{"formula": "Y2Zr2O7", "sg": "Fd-3m", "case": "neutral Y vacancy, 44-atom cell", "xc": "r²SCAN", "mean outward NN displacement Δr around the defect [Å]": 0.223, "greatest distance moved by any host atom [Å]": 0.345}
{"formula": "manganese cobalt fluoride (MnCoF₄)", "sg": "Cmmm", "xc": "PBEsol", "remark": "not the ground state", "volume [A^3/atom]": 12}
{"formula": "Mg₃STe₂", "sg": "Immm", "xc": "PBEsol", "highest zone-center phonon frequency of the computed cell [cm-1]": 308.8}
{"formula": "Na₂Sb₂Te₃Se", "sg": "Pm", "xc": "PW91", "remark": "doubtful", "reciprocal of the direction-averaged inverse hole effective mass [m_e]": 0.528}